{"formula": "gas-phase dissociation InCl(NMe2)2 → In(NMe2)2 + Cl", "xc": "ωB97M-V//ωB97X-D3(BJ)", "remark": "not checked against measurements", "bond dissociation energy at 0 K [eV]": 4.09}
{"formula": "wurtzite ZnO", "case": "F–vacancy defect pair (F_O–Va_Zn), net charge -1 e", "xc": "r2SCAN meta-GGA", "Bader charge of Zn (mean over 3 atoms 2.5 Å from the defect's centre) [e]": 1.30, "Bader charge of O (mean over 2 atoms 2.7 Å from the defect's centre) [e]": -1.24, "Bader charge of O (one atom 2.8 Å from the defect's centre) [e]": -1.25, "Bader charge of Zn (mean over 3 atoms 3.4 Å from the defect's centre) [e]": 1.27, "Bader charge of O (mean over 2 atoms 3.7 Å from the defect's centre) [e]": -1.28, "Bader charge of Zn (mean over 2 atoms 3.9 Å from the defect's centre) [e]": 1.28}